We ran HSE06 ΔSCF on r2SCAN+rVV10 geometries on a Ti atom (in C8H19O3Ti; bonded to 3 O, and to 2 O of the surface) of the adsorbed product of the step O-Ti(OtBu)3* + H2O → O-Ti(OH)(OtBu)2* + tBuOH (earlier: Ti(OtBu)4 binds at O-H and loses OtBu as tBuOH) on hydroxylated anatase TiO2(001), with 4.7 terminal OH per nm² (coverage 0.78 per nm²) (remark: not checked against measurements; the real surface's full reconstruction is left out; the product may have lower forms; less sure for a transition metal in a compound) and found that its core-level Ti 2p3/2 binding-energy shift (relative to Ti bonded to 4 O in gaseous Ti(OtBu)4) is 0.79 eV.